According to hybrid DFT (HSE06), the (001) V$_{4}$Rh surface (C2/m) (film 13.1 angstroms in thickness) has a density of states within about 0.2 eV of the Fermi energy of 0.660 states/eV per atom.
At the HISS level, the (001) KAuI$_{4}$ surface (P2$_{1}$/c) (film 20.3 angstroms in thickness) shows an ionization potential of 6.42 eV.